Computed values

Task: estimate the r2SCAN+rVV10 result for an isolated Si atom on suspended monolayer h-BN with one N monovacancy (the relaxed defect's two sides differ, and one is called the upper) (remark: r2SCAN+rVV10 missed the one such barrier measured).
Answer: energy relative to the free atom (at the transition state for passing through) -2.14 eV and energy relative to an adatom on the pristine sheet (at the transition state for passing through) -1.40 eV

Q: What does rev-vdW-DF2 on r2SCAN+rVV10 geometries give for one N atom + pristine 1L-WS₂ (1H phase, no substrate) (remark: r2SCAN+rVV10 missed the one such barrier measured; bonds of the sheet break open; partly strain, at r2SCAN+rVV10's lattice constant)?
A: The energy relative to the free atom (at the transition state for passing through) is -0.06 eV and the energy relative to ½ N2 (at the transition state for passing through) is 5.06 eV.

Q: What does RPBE-D3(0) on r2SCAN+rVV10 geometries give for one Cl atom on free-standing monolayer h-BN with a divacancy (remark: r2SCAN+rVV10 missed the one such barrier measured; bonds of the sheet break open; partly strain, at r2SCAN+rVV10's lattice constant)?
A: The energy relative to the free atom (at the transition state for passing through) is -2.75 eV, the energy relative to ½ Cl2 (at the transition state for passing through) is -1.45 eV and the energy relative to an adatom on the pristine sheet (at the transition state for passing through) is -2.13 eV.

Q: What does rev-vdW-DF2 on r2SCAN+rVV10 geometries give for one Cs atom on free-standing pristine monolayer 1T-PtSe2 (remark: the same calculation in r2SCAN+rVV10 missed its lab check; may not be converged)?
A: The energy relative to the free atom (at the transition state for passing through) is 3.68 eV.

Q: What does HSE06+rVV10 on r2SCAN+rVV10 geometries give for one Y atom on a free-standing pristine PtSe₂ monolayer with the octahedral 1T structure (remark: the same calculation in r2SCAN+rVV10 missed its lab check; may not be converged)?
A: The energy relative to the free atom (at the transition state for passing through) is -3.69 eV.

Q: What does rev-vdW-DF2 on r2SCAN+rVV10 geometries give for Mo adatom on a free-standing 1T-TiS₂ monolayer with a nearest-neighbour S divacancy across the layer, one vacancy in the top and one in the bottom face (remark: the same calculation in r2SCAN+rVV10 missed its lab check; the empty opening is metastable)?
A: The energy relative to the free atom (at the transition state for passing through) is -3.42 eV and the energy relative to an adatom on the pristine sheet (at the transition state for passing through) is 1.59 eV.

Task: estimate the rev-vdW-DF2 on r2SCAN+rVV10 geometries result for Ni adatom on freestanding h-BN monolayer with a B vacancy, biaxially stretched by 6% (remark: the same calculation in r2SCAN+rVV10 missed its lab check; the top is a crossing of two electronic states).
Answer: energy relative to the free atom (at the transition state for passing through) -8.15 eV and energy relative to an adatom on the pristine sheet (at the transition state for passing through) -6.61 eV

Q: What does r2SCAN+rVV10 give for a single Br atom on free-standing nanoporous graphene (one hexagon of six C atoms removed, 6 pore-edge atoms substituted by O) (remark: r2SCAN+rVV10 missed the one such barrier measured)?
A: The energy relative to the free atom (at the transition state for passing through) is 0.40 eV and the energy relative to ½ Br2 (at the transition state for passing through) is 1.56 eV.

Task: estimate the RPBE on r2SCAN+rVV10 geometries result for Fe adatom on a free-standing 1T-SnS₂ monolayer with a nearest-neighbour S divacancy across the layer, one vacancy in the top and one in the bottom face (remark: the same calculation in r2SCAN+rVV10 missed its lab check).
Answer: energy relative to the free atom (at the transition state for passing through) -2.07 eV and energy relative to an adatom on the pristine sheet (at the transition state for passing through) 1.08 eV

Task: estimate the rev-vdW-DF2 on r2SCAN+rVV10 geometries result for one Sn atom on free-standing monolayer 1H-WS2 with two neighbouring empty S columns (remark: the same calculation in r2SCAN+rVV10 missed its lab check).
Answer: energy relative to the free atom (at the transition state for passing through) 0.22 eV and energy relative to an adatom on the pristine sheet (at the transition state for passing through) 1.25 eV

Task: estimate the r2SCAN+rVV10 result for one Rh atom on suspended single-layer 1H-MoSe₂ with two vertically aligned Se vacancies, one per face (remark: this method missed its lab check; the saddle is unconfirmed).
Answer: energy relative to the free atom (at the transition state for passing through) -3.17 eV, energy relative to bulk Rh (at the transition state for passing through) 2.62 eV and energy relative to an adatom on the pristine sheet (at the transition state for passing through) -0.47 eV

Task: estimate the r2SCAN+rVV10 result for single Ta atom on free-standing monolayer 1H-MoSe₂ with one Se of the top layer substituted by O (remark: this method missed its lab check; the atom pulls one of the sheet's from its place).
Answer: energy relative to the free atom (at the transition state for passing through) -3.59 eV, energy relative to bulk Ta (at the transition state for passing through) 4.72 eV and energy relative to an adatom on the pristine sheet (at the transition state for passing through) -1.08 eV

Task: estimate the rev-vdW-DF2 on r2SCAN+rVV10 geometries result for one S atom on free-standing monolayer h-BN with a divacancy (remark: r2SCAN+rVV10 missed the one such barrier measured; bonds of the sheet break open; the top is no saddle, but the path's highest minimum; partly strain, at r2SCAN+rVV10's lattice constant).
Answer: energy relative to the free atom (at the transition state for passing through) -6.39 eV and energy relative to an adatom on the pristine sheet (at the transition state for passing through) -5.42 eV

Q: What does RPBE on rev-vdW-DF2 geometries give for single In atom on free-standing monolayer 1H-TaS₂ with a single Ta vacancy (remark: the same calculation in r2SCAN+rVV10 missed its lab check; the highest hop lies on one face, not in the crossing)?
A: The energy relative to the free atom (at the transition state for passing through) is -2.12 eV and the energy relative to an adatom on the pristine sheet (at the transition state for passing through) is 0.46 eV.

Q: What does RPBE on r2SCAN+rVV10 geometries give for individual V atom on a free-standing 1H-MoS₂ membrane with a defect cut from its upper face by removing one Mo and three S atoms bonded to it (remark: the same calculation in r2SCAN+rVV10 missed its lab check; the top is a crossing of two electronic states)?
A: The energy relative to the free atom (at the transition state for passing through) is -5.83 eV and the energy relative to an adatom on the pristine sheet (at the transition state for passing through) is -3.82 eV.

Q: What does RPBE-D3(0) on r2SCAN+rVV10 geometries give for an isolated P atom on suspended monolayer h-BN with one N monovacancy (the relaxed defect's two sides differ, and one is called the upper) (remark: r2SCAN+rVV10 missed the one such barrier measured; partly strain, at r2SCAN+rVV10's lattice constant)?
A: The energy relative to the free atom (at the transition state for passing through) is -4.30 eV and the energy relative to an adatom on the pristine sheet (at the transition state for passing through) is -4.16 eV.

Q: What does rev-vdW-DF2 on r2SCAN+rVV10 geometries give for one Ta atom on an ideal, vacancy-free hexagonal bilayer SiO₂ film (free-standing) (remark: the same calculation in r2SCAN+rVV10 missed its lab check; a lower path may be missing)?
A: The energy relative to the free atom (at the transition state for passing through) is 0.72 eV.

Task: estimate the RPBE on r2SCAN+rVV10 geometries result for one Zr atom on suspended graphene with a H-saturated double vacancy, each of its 4 edge atoms bearing one H (remark: the same calculation in r2SCAN+rVV10 missed its lab check).
Answer: energy relative to the free atom (at the transition state for passing through) -1.56 eV and energy relative to an adatom on the pristine sheet (at the transition state for passing through) -0.17 eV

Task: estimate the r2SCAN+rVV10 result for one In atom on free-standing monolayer 1T-TiS2 with two S vacancies, one in each face and as close as they can be (remark: this method missed its lab check; includes a lasting relaxation of the sheet; the empty opening is metastable).
Answer: energy relative to the free atom (at the transition state for passing through) -1.22 eV, energy relative to bulk In (at the transition state for passing through) 1.42 eV and energy relative to an adatom on the pristine sheet (at the transition state for passing through) 1.75 eV

Q: What does rev-vdW-DF2 on r2SCAN+rVV10 geometries give for individual Mn atom on a free-standing 1H-MoSe₂ membrane with a defect cut from its upper face by removing one Mo and three Se atoms bonded to it (remark: the same calculation in r2SCAN+rVV10 missed its lab check; the top is a crossing of two electronic states)?
A: The energy relative to the free atom (at the transition state for passing through) is -4.16 eV and the energy relative to an adatom on the pristine sheet (at the transition state for passing through) is -3.55 eV.

Task: estimate the r2SCAN+rVV10 result for one Rh atom on free-standing monolayer h-BN with a 21.8° tilt boundary of pentagons and heptagons, with N-N bonds (remark: this method missed its lab check; the highest hop lies on one face, not in the crossing).
Answer: energy relative to the free atom (at the transition state for passing through) 0.08 eV, energy relative to bulk Rh (at the transition state for passing through) 5.87 eV and energy relative to an adatom on the pristine sheet (at the transition state for passing through) 1.08 eV

Q: What does rev-vdW-DF2 on r2SCAN+rVV10 geometries give for lone chromium atom on a free-standing one-layer 1T-HfSe₂ membrane with one missing Se atom in the top face (remark: the same calculation in r2SCAN+rVV10 missed its lab check; may not be converged)?
A: The energy relative to the free atom (at the transition state for passing through) is -1.17 eV and the energy relative to an adatom on the pristine sheet (at the transition state for passing through) is 1.26 eV.

Q: What does r2SCAN+rVV10 give for one Pb atom on free-standing pristine monolayer 1T-SnS2 (remark: this method missed its lab check; may not be converged; the highest hop lies on one face, not in the crossing)?
A: The energy relative to the free atom (at the transition state for passing through) is -0.27 eV and the energy relative to bulk Pb (at the transition state for passing through) is 2.83 eV.

Q: What does RPBE on r2SCAN+rVV10 geometries give for one Sn atom on free-standing monolayer 1H-MoS2 with a 21.8° tilt boundary of pentagons and heptagons, with S-S bonds (remark: the same calculation in r2SCAN+rVV10 missed its lab check; the top is a crossing of two electronic states)?
A: The energy relative to the free atom (at the transition state for passing through) is 0.23 eV and the energy relative to an adatom on the pristine sheet (at the transition state for passing through) is 0.86 eV.

Q: What does rev-vdW-DF2 on r2SCAN+rVV10 geometries give for one Ti atom on suspended single-layer 1H-WSe₂ with a pair of neighbouring V_Se in the upper face (remark: the same calculation in r2SCAN+rVV10 missed its lab check; the top is a crossing of two electronic states)?
A: The energy relative to the free atom (at the transition state for passing through) is -2.05 eV and the energy relative to an adatom on the pristine sheet (at the transition state for passing through) is -0.30 eV.

Q: What does RPBE on r2SCAN+rVV10 geometries give for one Ir atom adsorbed on 2% biaxially tensile-strained free-standing pristine monolayer 1H-WSe₂ (remark: the same calculation in r2SCAN+rVV10 missed its lab check; may not be converged)?
A: The energy relative to the free atom (at the transition state for passing through) is -1.11 eV.

Task: estimate the r2SCAN+rVV10 result for one Na atom on substrate-free monolayer 1H-WS₂ with a W-centred vacancy complex that includes all six S neighbours, three from each face (remark: this method missed its lab check; may not be converged; the empty opening is metastable).
Answer: energy relative to the free atom (at the transition state for passing through) -2.87 eV, energy relative to bulk Na (at the transition state for passing through) -1.74 eV and energy relative to an adatom on the pristine sheet (at the transition state for passing through) -1.83 eV

Task: estimate the r2SCAN+rVV10 result for lone zirconium atom on a free-standing one-layer 1T-PtSe₂ membrane with one missing Se atom in the top face (remark: this method missed its lab check; may not be converged).
Answer: energy relative to the free atom (at the transition state for passing through) -3.91 eV, energy relative to bulk Zr (at the transition state for passing through) 2.05 eV and energy relative to an adatom on the pristine sheet (at the transition state for passing through) -0.31 eV

Task: estimate the rev-vdW-DF2 on r2SCAN+rVV10 geometries result for one Ca atom on free-standing pristine monolayer 1T-PtSe2 (remark: the same calculation in r2SCAN+rVV10 missed its lab check; may not be converged).
Answer: energy relative to the free atom (at the transition state for passing through) -0.42 eV

Task: estimate the r2SCAN+rVV10 result for one Cr adatom on free-standing monolayer h-BN with a Stone-Wales defect (remark: this method missed its lab check; the atom heals the defect; the highest hop lies on one face, not in the crossing).
Answer: energy relative to the free atom (at the transition state for passing through) -0.05 eV, energy relative to bulk Cr (at the transition state for passing through) 3.70 eV and energy relative to an adatom on the pristine sheet (at the transition state for passing through) 0.21 eV

Q: What does HSE06+rVV10 on r2SCAN+rVV10 geometries give for one Li atom on a free-standing pristine ZrS₂ monolayer with the octahedral 1T structure (remark: the same calculation in r2SCAN+rVV10 missed its lab check; may not be converged)?
A: The energy relative to the free atom (at the transition state for passing through) is 0.68 eV.

Q: What does HSE06-D3(BJ) on r2SCAN+rVV10 geometries give for one H atom on free-standing pristine graphene (remark: r2SCAN+rVV10 missed the one such barrier measured; partly strain, at r2SCAN+rVV10's lattice constant)?
A: The energy relative to the free atom (at the transition state for passing through) is 3.53 eV and the energy relative to ½ H2 (at the transition state for passing through) is 5.79 eV.